* AgLa₅ (P4/mmm, #123): optB88-vdW cell volume per atom 34.9 Å3/atom
* In4GaAsSb4 (Imm2), at 3 GPa: GGA-PBEsol cell volume per atom 30.3 Å3/atom
* In₅N₂PSbAs (Cm, #8): HSE06 hybrid DFT cell volume per atom 22.8 Å3/atom
* CsSnSb (P3m1): TM cell volume per atom 40.1 Å3/atom
* Al₂Ag₂Mg (C2/m, #12), (001) in-plane biaxial strain of +2.4%: r²SCAN+SOC cell volume per atom 17.7 Å3/atom
* Ti₃Te₂Se (R32, #155): HISS cell volume per atom 19.2 Å3/atom
* Pd5Ni (P4/mmm): AM05 cell volume per atom 13.9 Å3/atom
* InNi₂Nb (Fm-3m, #225): GGA-PBEsol cell volume per atom 14.2 Å3/atom
* Al₃NiPtRh (P3m1, #156), (0001) in-plane biaxial strain of -3%: r2SCAN meta-GGA cell volume per atom 12.8 Å3/atom
* Sc₄O (Pm-3m, #221): OFR2 cell volume per atom 18.6 Å3/atom
* La₅Si₂O₁₂ (C2/m, #12): HSEsol cell volume per atom 14.0 Å3/atom
* Ti3AlC (Pm-3m), -1.2% biaxial strain in the (001) plane: WC cell volume per atom 14.0 Å3/atom
* Lu₃SeS₂ (P-3m1, #164): r²SCAN+SOC cell volume per atom 20.1 Å3/atom
* In₂Mg₆N (P4/mmm, #123): DFT-LDA cell volume per atom 18.2 Å3/atom
* MgSc3O (Pm-3m): r²SCAN+rVV10 cell volume per atom 17.8 Å3/atom
* ordered KAl₀.₅In₀.₅O₂ (P2/m, #10): r²SCAN+D3(BJ) cell volume per atom 12.7 Å3/atom